{"compound": "pyrochlore Gd₂Ti₂O₇", "system": "vacancy-mediated O self-diffusion, ion charge: -2, path: the easiest", "method": "r²SCAN on a learned potential's paths", "migration barrier [eV]": 0.47}
{"compound": "Cu₃SnF₈", "space_group": "C222", "system": "(101) surface, top layer F (out of CuF₂), then CuF (out of CuF₂) and CuSnF₄", "method": "r2SCAN meta-GGA", "work function [eV]": 5.91}
{"compound": "chalcopyrite AgInTe₂", "system": "H interstitial", "method": "DD-RSH-CAM", "transition level above valence band (+1/-1) [eV]": 0.97, "transition level below conduction band (+1/-1) [eV]": 0.29}
{"compound": "SiSeS", "space_group": "C2/m", "system": "(100) surface, ending in Se over S", "method": "r²SCAN+rVV10", "tensile surface stress averaged over directions [N/m]": 0.0}
{"compound": "CsCrP₂O₇", "space_group": "P2₁/c", "system": "(100) surface, top layer O, then O", "method": "r²SCAN+U", "filled surface states above valence top [eV]": 0.26, "empty surface states below conduction bottom [eV]": 0.62, "tensile surface stress averaged over directions [N/m]": 1.5}
{"compound": "YPS₄", "space_group": "I4₁/acd", "system": "Y vacancy, site 8a at 0 0.25 0.38, in the growth that favours it most", "method": "r²SCAN with HSE06 band edges", "remark": "further charges may be stable", "formation energy with Fermi level in mid gap [eV]": 1.58}
{"compound": "Zr6C3N2", "space_group": "C2/m", "system": "(001) surface, ending in half a plane of N over 3 Zr", "method": "r2SCAN meta-GGA", "outer atoms move out from slab middle (N) [Å]": -0.30}
{"compound": "Ag₃Sn₂Ge₃P₆", "space_group": "I4̄3m", "system": "(211) surface, top layer Ge₂P₂, then 2 Ag and, on the other side, top layer Ag, then 2 Sn", "method": "r2SCAN meta-GGA", "mean surface energy [J/m²]": 0.78, "mean tensile surface stress averaged over directions [N/m]": 1.1}
{"compound": "Gd2NiO4", "space_group": "I4/mmm", "system": "(110) surface, ending in half a plane of O over Gd2NiO2", "method": "r²SCAN+U", "tensile surface stress averaged over directions [N/m]": -0.4}
{"compound": "BaAuAs", "space_group": "P63/mmc", "system": "(10-10) surface, ending in AuAs over 2 Ba", "method": "r²SCAN+rVV10", "surface energy [J/m2]": 1.24}
{"compound": "MgCd3O4", "space_group": "Pmmm", "system": "V on Mg's site", "method": "r²SCAN with HSE06 band edges", "remark": "further charges may be stable; Its formation energy is below zero at every Fermi level, so either the crystal takes up this defect in bulk, or a competing phase that would limit it isn't listed", "transition level above valence band (+3/+2) [eV]": 0.84, "transition level below conduction band (+3/+2) [eV]": 0.45}
{"compound": "Sr2LaSbO6", "space_group": "P21/c", "system": "(010) surface, ending in O over O and SrO, from the bulk band edges", "method": "HSE06 hybrid DFT", "ionization potential [eV]": 6.69}
{"compound": "Cu2GaAlTe4", "space_group": "I-42m", "system": "(001) surface, ending in half a plane of Cu over 2 Te", "method": "r²SCAN+rVV10", "outer atoms move out from slab middle (Cu) [Å]": -1.25}
{"compound": "ordered TiGe₀.₅Si₁.₅", "space_group": "Pmmn", "system": "(100) surface, top layer Ti₂GeSi₃, then Ti₂GeSi₃", "method": "r2SCAN meta-GGA", "surface energy [J/m2]": 1.99}
{"compound": "Hf2CuGe", "space_group": "P21/m", "system": "neutral Cu vacancy, Cu-rich", "method": "r2SCAN meta-GGA", "formation energy [eV]": 1.52}
{"compound": "SrMg2Sb2", "space_group": "P-3m1", "system": "(10-12) surface, ending in Sb over Mg", "method": "r²SCAN+rVV10", "tensile surface stress averaged over directions [N/m]": 0.0}
{"compound": "ordered In₀.₅Al₀.₅P", "space_group": "P4̄m2", "system": "P antisite on the In site, in the growth that favours it most", "method": "r²SCAN with HSE06 band edges", "formation energy with Fermi level at valence band top (charge +2) [eV]": -0.26, "formation energy with Fermi level at valence band top (charge +1) [eV]": 0.71, "formation energy with Fermi level at valence band top (charge 0) [eV]": 2.01, "formation energy with Fermi level at valence band top (charge -1) [eV]": 3.80, "formation energy with Fermi level at valence band top (charge -2) [eV]": 6.01}
{"compound": "SrON", "space_group": "I4/mmm", "system": "random substitutional alloy", "method": "r2SCAN meta-GGA", "mean nearest neighbour distances (O–O) [Å]": 1.50, "mean nearest neighbour distances (O–N) [Å]": 1.42, "mean nearest neighbour distances (N–N) [Å]": 1.19}
{"compound": "Bi₂WO₆", "space_group": "Pca2₁", "system": "O vacancy, site 4a at 0.24 0.5 0.78", "method": "HSE06 hybrid DFT", "remark": "further charges may be stable", "transition level above valence band (+2/0) [eV]": 2.77, "transition level below conduction band (+2/0) [eV]": 0.58}
{"compound": "α-AlF3", "space_group": "R-3c", "system": "(10-14) surface, ending in F over AlF, from the bulk band edges", "method": "r2SCAN meta-GGA", "electron affinity [eV]": 3.87}
{"compound": "SrHgSn", "space_group": "P6₃mc", "system": "(101̄2) surface, top layer half a plane of Hg, then Sn and 2 Sr and, on the other side, top layer half a plane of Hg, then Sn", "method": "r2SCAN meta-GGA", "mean surface energy [J/m²]": 0.68, "mean tensile surface stress averaged over directions [N/m]": 0.6}
{"compound": "SbBiSe3", "space_group": "Pnma", "system": "random alloy", "method": "HSE06 hybrid DFT", "theoretical gap bowing [eV]": 0.15}
{"compound": "rock-salt ScAs", "space_group": "Fm3̄m", "system": "(100) surface, top layer ScAs, then ScAs", "method": "r2SCAN meta-GGA", "outer atoms move out from slab middle (Sc) [Å]": -0.11, "outer atoms move out from slab middle (As) [Å]": 0.09}
{"compound": "Mg4TiN4", "space_group": "P-1", "system": "N vacancy, site 2i at 0.34 0.32 0.53, in the growth that favours it most", "method": "r²SCAN with HSE06 band edges", "formation energy with Fermi level in mid gap [eV]": 0.02}
{"compound": "wurtzite ZnSe", "space_group": "P6₃mc", "system": "Se antisite on the Zn site", "method": "r²SCAN with HSE06 band edges", "transition level above valence band (+2/+1) [eV]": 0.16, "transition level below conduction band (+2/+1) [eV]": 2.30, "transition level above valence band (+1/0) [eV]": 0.57, "transition level below conduction band (+1/0) [eV]": 1.89, "transition level above valence band (0/-1) [eV]": 1.82, "transition level below conduction band (0/-1) [eV]": 0.64}
{"compound": "ZrS₃", "space_group": "P2₁/m", "system": "As at the S position, site 2e at 0.03 0.25 0.83", "method": "r²SCAN+rVV10 with HSE06 band edges", "transition level above valence band (0/-1) [eV]": 1.32, "transition level below conduction band (0/-1) [eV]": 0.66}
{"compound": "Na₃Ca₃GaP₄", "space_group": "P6₃mc", "system": "(112̄0) surface, top layer Na (out of NaCaP), then CaP (out of NaCaP) and NaCaGaP₂, from the bulk band edges", "method": "HSE06 hybrid DFT", "ionization potential [eV]": 2.72}
{"compound": "Cu2GaCrO4", "space_group": "P-3m1", "system": "(10-10) surface, ending in CuO2 over GaCr", "method": "r²SCAN+U", "filled surface states above valence top [eV]": 0.31, "tensile surface stress averaged over directions [N/m]": 1.3}
{"compound": "Na₂Cu(SO₄)₂·2H₂O", "space_group": "P2₁/c", "system": "(010) surface, top layer H, then O, from the bulk band edges", "method": "r2SCAN meta-GGA", "ionization potential [eV]": 6.58}
{"compound": "wurtzite-derived Zn₃WN₄", "system": "N vacancy, site 2a at 0 0.14 0.62, in equilibrium with the phases into which the crystal would decompose", "method": "r²SCAN with HSE06 band edges", "remark": "further charges may be stable", "formation energy with Fermi level at valence band top (charge -3) [eV]": 12.45}
{"compound": "Y₂Rh₄GaSi₃", "space_group": "P4̄m2", "system": "neutral Ga vacancy, Ga-rich", "method": "r2SCAN meta-GGA", "formation energy [eV]": 0.26}
{"compound": "SrBiO₂Br", "space_group": "Cmcm", "system": "N at the O position, in the growth that favours it most", "method": "r²SCAN with HSE06 band edges", "formation energy with Fermi level in mid gap [eV]": 2.98}